DFT results

- WS2Cl2 (C2/m): r2SCAN+rVV10 magnetic moment 0.00 Bohr magnetons per atom
- SrLaRh2Si2 (P4/nmm): r2SCAN+rVV10 magnetic moment 0.00 Bohr magnetons per atom
- Th3Ni4 (Immm): PBE magnetic moment 0.00 Bohr magnetons per atom
- ScRh3V4O16 (C2/m): LDA magnetic moment 0.00 Bohr magnetons per atom
- LuZrPd2 (P4/nmm): r2SCAN magnetic moment 0.00 Bohr magnetons per atom
- Cs3Mg(PH2)2(PO4) (P-1): r2SCAN magnetic moment 0.00 Bohr magnetons per atom
- VWSi4 (P6422): r2SCAN magnetic moment 0.00 Bohr magnetons per atom
- KAsO2 (Pbcm): r2SCAN+rVV10 magnetic moment 0.00 Bohr magnetons per atom
- Nb3Sn7 (P-1): r2SCAN+rVV10 magnetic moment 0.00 Bohr magnetons per atom
- KLi2As (P63/mmc): r2SCAN magnetic moment 0.00 Bohr magnetons per atom
- CsPd3Te2 (R-3m): r2SCAN+rVV10 magnetic moment 0.00 Bohr magnetons per atom
- TiSeCl (P21/m): r2SCAN+rVV10 magnetic moment 0.00 Bohr magnetons per atom
- DyFe2Si2 (I4/mmm): r2SCAN (remark: 4f moments left out) magnetic moment 1.00 Bohr magnetons per atom
- Y3SnC (Pm-3m): r2SCAN magnetic moment 0.00 Bohr magnetons per atom
- kagome CsTi3Bi5: PBE magnetic moment 0.00 Bohr magnetons per atom
- TiSeBr (P21/m): r2SCAN+rVV10 magnetic moment 0.00 Bohr magnetons per atom
- BaLaAl4 (P-3m1): r2SCAN magnetic moment 0.00 Bohr magnetons per atom
- SrCdZnF6 (Cmcm): r2SCAN magnetic moment 0.00 Bohr magnetons per atom
- NaNO2 (sodium nitrite) (Imm2): r2SCAN magnetic moment 0.00 Bohr magnetons per atom
- Cu3MgScSe4 (P-43m): r2SCAN magnetic moment 0.00 Bohr magnetons per atom
- BeCN2 (P21/c): r2SCAN+rVV10 magnetic moment 0.00 Bohr magnetons per atom
- CsCl-type neptunium arsenide: r2SCAN magnetic moment 2.00 Bohr magnetons per atom
- LiMo2Ni7 (C2/m): r2SCAN magnetic moment 0.00 Bohr magnetons per atom
- Ba3S4I2 (C2/c): r2SCAN+rVV10 magnetic moment 0.00 Bohr magnetons per atom